DFT results

We ran HSE06@PBE on BaAu2O4 (I41/a) and found that its computed smallest direct gap is 3.085 eV.
We ran SevenNet-l3i5 (machine-learned potential) on rock-salt AlN (+1% axial strain in the [111] direction) and found that its energy relative to the unstrained cell is 1.574 meV/atom and its uniaxial stress, positive in tension is 5.987 GPa.
When Pb2SnTiO6 (P4mm) (-4.5% biaxial strain in the (001) plane) is calculated with PET-OMat-S (machine-learned potential), the volume is 15 Å³/atom.
We ran DFT (PBEsol) on ordered Sn0.25Si0.75O2 (Cmmm) (+2.4% axial strain in the [100] direction) and found that its longest distance from Si to its first shell of neighbours is 1.914 Å and its mean transverse strain is -0.317 %.
We ran DFT-LDA on ReMoSe4 (P-6m2) (using the MoReS4 cell parameters) and found that its density of states at the Fermi level is 0.450 states/eV per atom.
We ran DFT (PBEsol) on an isolated sheet of MoVO5 (+2% in-plane uniaxial strain perpendicular to the shortest lattice vector) (remark: doubtful) and found that its largest spin moment on one atom is 0.344 μB.
We ran PET-OMAD-S (machine-learned potential) on Ga3Al2AsSb4 (Imm2) and found that its volume is 28 Å³/atom.
When Bi2Cs (Fd-3m) is calculated with DFT (PBEsol), the volume is 37 Å³/atom.
We ran LAK on Pb2Sn2O5Te (I422) (at 2 GPa) and found that its density of states within about 0.2 eV of the Fermi level is 0.131 states/eV per atom.
We ran DFT (PBE) on NbTa2TiO8 (Cmm2) and found that its density is 7.458 g/cm³, its mean distance to the nearest neighbour is 1.990 Å, its lattice constant a is 6.788 Å, its lattice constant b is 6.869 Å, its lattice constant c is 6.023 Å and its mean distance from the Ta site to its 6 nearest neighbours is 2.035 Å.
We ran DFT (PBEsol) on SrAg4SbBi (R3m) and found that its lattice constant a is 4.723 Å, its lattice constant c is 25.06 Å, its density is 8.745 g/cm³ and its mean distance to the nearest neighbour is 2.902 Å.
When ordered Ge0.75Si0.25O2 (Pmmm) is calculated with r2SCAN+rVV10, the energy relative to the Immm order is 10.76 meV/atom.